First-principles data

Calculations on interstitial H (charge 0; as H on metal; nearest metals Zn at 1.7 Å, In at 2.4 Å, Ga at 2.5 Å, Ga at 2.6 Å and In at 3.0 Å) in amorphous InGaZnO4 (cooled at 3 K/ps) with DFT (r2SCAN) (remark: not checked against measurements; a learned potential made the glass; this form is never the stable one in HSE06) yield a standard deviation of the whole ESR pattern from In, Ga and H hyperfine splittings of 21.3 mT, a standard deviation of the whole ESR pattern from In, Ga and H hyperfine splittings (without the nucleus that adds most) of 12.4 mT and a participation ratio of the spin (as a share of a cell of about 170 atoms) of 0.033.
With DFT (r2SCAN), we obtain for an O vacancy holding two H (charge +1; as two H on metals; the missing O was bonded to 2 Ga and 1 Zn; nearest metals Zn at 1.8 Å, Ga at 1.9 Å, Ga at 2.2 Å, Ga at 3.0 Å and Ga at 3.3 Å) in Ga-Zn-O in the amorphous phase (Ga:Zn at. ratio 2:1) (remark: not checked against measurements; a learned potential made the glass; the structure isn't a minimum in HSE06; this form is never the stable one in HSE06) a standard deviation of the whole ESR pattern from In, Ga and H hyperfine splittings of 15.2 mT, a standard deviation of the whole ESR pattern from In, Ga and H hyperfine splittings (without the nucleus that adds most) of 8.9 mT and a participation ratio of the spin (as a share of a cell of about 170 atoms) of 0.050.
Calculations on an O vacancy (charge +1; the missing O was bonded to 3 Ga; nearest metals Ga at 1.7 Å, Ga at 2.0 Å, Ga at 2.8 Å, Ga at 3.1 Å and Ga at 3.4 Å) in amorphous Ga2O3 with DFT (r2SCAN) (remark: not checked against measurements; a learned potential made the glass; it may ionize in a larger cell; this form is never the stable one in HSE06) yield a standard deviation of the whole ESR pattern from In, Ga and H hyperfine splittings of 83.9 mT, a standard deviation of the whole ESR pattern from In, Ga and H hyperfine splittings (without the nucleus that adds most) of 50.3 mT and a participation ratio of the spin (as a share of a cell of about 180 atoms) of 0.053.